compound, space group, functional, result
orthorhombic Cs1 Ga1 Pb1 Te3, Cmcm, r2SCAN+rVV10, average Bader volume of Cs 40.2 Å³; average Bader volume of Pb 26.4 Å³; average Bader volume of Ga 18.2 Å³; average Bader volume of Te 47.6 Å³
tetragonal Ca2 Rh5 Sc1 Si2, P4/mbm, r2SCAN, average Bader volume of Ca 12.2 Å³; average Bader volume of Sc 10.8 Å³; average Bader volume of Rh 21.9 Å³; average Bader volume of Si 10.6 Å³
tetragonal Ag1 Zr5, P4/mmm, r2SCAN, average Bader volume of Zr 21.9 Å³; average Bader volume of Ag 24.0 Å³
monoclinic C6H8ClNO2, P21/c, r2SCAN+rVV10, average Bader volume of C 9.5 Å³; average Bader volume of H 4.5 Å³; average Bader volume of O 16.0 Å³; average Bader volume of N 13.0 Å³; average Bader volume of Cl 34.4 Å³